Calculated properties

crystal	theory	remark	exchange-mediated step-descent rate per path, 25 °C [s⁻¹]	exchange-mediated step-descent rate per path, 100 °C [s⁻¹]	exchange-mediated step-descent rate per path, 250 °C [s⁻¹]	exchange-mediated step-descent rate per path, 400 °C [s⁻¹]
Ir monomer at a B step, the kind with triangular microfacets, on Ir(111)	transition-state theory on PBEsol with r²SCAN+rVV10's prefactor	the same calculation in r2SCAN+rVV10 missed its lab check on barriers; the prefactor is assumed, and may be tenfold off	310	30000	5.5e+06	9.9e+07
single Ti atom adsorbed at a close-packed step of Cu(100)	transition-state theory on RPBE with r²SCAN+rVV10's prefactor	the same calculation in r2SCAN+rVV10 missed its lab check on barriers; the prefactor is assumed, and may be tenfold off	2.8e+07	2.9e+08	4.3e+09	1.9e+10
a single Rh adatom at a B step (with a triangular microfacet), with Si in every second site of its edge, of Rh(111)	transition-state theory on RPBE with PBEsol's prefactor	the same calculation in r2SCAN+rVV10 missed its lab check on barriers; the added element's arrangement is assumed; the prefactor is assumed, and may be tenfold off	3.3e+06	4.9e+07	1.1e+09	5.8e+09